Simulation summary

Crystal & Space group & Method & Remark & Result \\
\hline
HfZr2Ni4P4 & Pm, no. 6 & r²SCAN & - & imaginary dielectric function ε_2 (interband only) at 0.5 eV 28; imaginary dielectric function ε_2 (interband only) at 0.75 eV 30; imaginary dielectric function ε_2 (interband only) at 1 eV 33; imaginary dielectric function ε_2 (interband only) at 1.25 eV 25; imaginary dielectric function ε_2 (interband only) at 1.5 eV 23; imaginary dielectric function ε_2 (interband only) at 2 eV 19 \\
LiRu2O4 & Pnma, no. 62 & r²SCAN & - & average atomic basin volume of lithium from Bader analysis 3.4 Å³; average atomic basin volume of ruthenium from Bader analysis 10.9 Å³; average atomic basin volume of oxygen from Bader analysis 11.4 Å³ \\
Ta4GaC2S & P-6m2, no. 187 & r²SCAN & metallic, and in good metals electrons carry most of the heat & ratio of bulk modulus to shear modulus 1.85; P-wave velocity V_P 5.32 km/s; sound velocity v_T (shear mode) 2.98 km/s; average speed of sound 3.32 km/s; T_D 411 K; minimum lattice thermal conductivity κ_min 1.1 W m-1 K-1 \\
RbAcGeSe4 & P2_1/m, no. 11 & r²SCAN+rVV10 & - & V_zz at the Rb nucleus 2.24 ×10²¹ V/m²; η of the EFG at Rb 0.77; size of the Rb NMR quadrupolar coupling C_Q 7.23 MHz; highest zero-field quadrupole resonance frequency of the Rb nuclei 3.96 MHz; V_zz at the Ac nucleus -17.7 ×10²¹ V/m²; η of the EFG at Ac 0.75 \\
Cs2AgZn(SCN)5 & Pmn2_1, no. 31 & r²SCAN & - & electron DOS mass m_de 1.8 m_e; electron effective density of states (Nc) at room temperature 6.2e+19 cm^-3; gap to the next-higher conduction band 0.00 eV; hole effective mass m_h* 1.5 m_e; hole DOS effective mass 5.0 m_e; effective density of states in the valence band at room temperature 2.8e+20 cm^-3 \\
Rb2Pm2PaSe6 & C2/m, no. 12 & r²SCAN+rVV10 & - & electron effective mass 1.60 m_e \\
Sr2Rh4IrSb3 & P-4m2, no. 115 & r²SCAN & - & average atomic basin volume of strontium from Bader analysis 18.0 Å³; average atomic basin volume of rhodium from Bader analysis 21.0 Å³; average atomic basin volume of iridium from Bader analysis 22.4 Å³; average atomic basin volume of antimony from Bader analysis 23.0 Å³ \\
Mo3Ni3C & Fd-3m, no. 227 & r²SCAN & - & first-neighbor distance r(Mo–C) 2.13 Å; nearest-neighbour spacing d(Ni–Ni) 2.38 Å \\
Ag3F2 & I4/mmm & r²SCAN & - & D_calc 8.59 g cm⁻³ \\
VWRhIr & I-4m2 & r²SCAN & metallic, and in good metals electrons carry most of the heat & ratio of bulk modulus to shear modulus 2.10; P-wave velocity V_P 5.69 km/s; sound velocity v_T (shear mode) 3.07 km/s; average speed of sound 3.43 km/s; T_D 422 K; minimum lattice thermal conductivity κ_min 1.1 W m-1 K-1 \\
Rb & I41/amd & r²SCAN & - & imaginary dielectric function ε_2 (interband only) at 0.5 eV 1.1; imaginary dielectric function ε_2 (interband only) at 0.75 eV 0.43; imaginary dielectric function ε_2 (interband only) at 1 eV 0.25; imaginary dielectric function ε_2 (interband only) at 1.25 eV 0.18; imaginary dielectric function ε_2 (interband only) at 1.5 eV 0.18; imaginary dielectric function ε_2 (interband only) at 2 eV 0.23 \\
ordered Mg0.25Zn0.75F2 & Cm, no. 8 & r²SCAN & - & average QTAIM charge of Mg 1.80 e; average QTAIM charge of Zn 1.53 e; average QTAIM charge of F -0.80 e \\